Within r²SCAN+rVV10, the band of the umbrella of CH3 bonded to N (3 modes per cell) at the reacting site after the step SiMe2(NMe2)2 → SiMe2(NMe2)* + NMe2* on clean α-Al2O3(0001) surface (1.4 nm² cell) (remark: such values missed their lab check in r2SCAN+rVV10; other bonds also changed, which the equation doesn't show; the product may have lower forms) is found to have an intensity-weighted centroid of the harmonic frequencies of 1427 cm-1 and a harmonic wavenumber after deuteration (H → D) of 1071 cm-1.